Computed values

Q: What does transition-state theory on rev-vdW-DF2//r²SCAN+rVV10 give for the reaction O-H* + MoO2Br2 → O-MoO2Br* + HBr at a full inhibitor layer of (dimethylamino)trimethylsilane (bound by SiMe3(NMe2) + H* → SiC3H9* + C2H7N; 2.8 per nm²), less one molecule per cell, on amorphous SiO2 with 4.1×10¹⁴ OH/cm² (at a gas pressure of 10 Pa, in a 1.45 nm² simulation cell) (remark: not checked against measurements; one patch of a glass that a learned potential made; the slab has a lower form; with estimated vibrations)?
A: The log10 of the net rate per site in s⁻¹, ignoring competing reactions (250 °C) is -3.9, the log10 of the net rate per site in s⁻¹, ignoring competing reactions (400 °C) is -3.1 and the log10 of the net rate per site in s⁻¹, ignoring competing reactions (550 °C) is -2.6.